## Sn₂Si₃Se₆ (space group C2, no. 5)
r2SCAN results
remark: without LO-TO splitting
top optical phonon: 304 cm⁻¹

## BeAg₂PbO₄ (space group I4̄, no. 82)
PBEsol results
density of states within about 0.2 eV of the Fermi level: 0.375 states/eV per atom

## TaVIr₆Al₄ (space group I4/mmm, no. 139)
PET-MAD-S 1.6 (machine-learned potential) results
shear modulus (Hill average): 125.2 GPa
Young's modulus (Hill average): 316.2 GPa
highest zone-centre vibration of the computed cell: 402.3 cm⁻¹
energy of mixing from TaIr3Al2 and VIr3Al2 in the P4/mmm structure: -3.199 meV/atom
Poisson's ratio (Hill average): 0.263
longitudinal speed of sound in a polycrystal: 5.134 km/s

## Ir5Si (space group Cmmm)
PET-OMat-S (machine-learned potential) results
lowest optical phonon at the zone centre (negative if imaginary): 62.93 cm⁻¹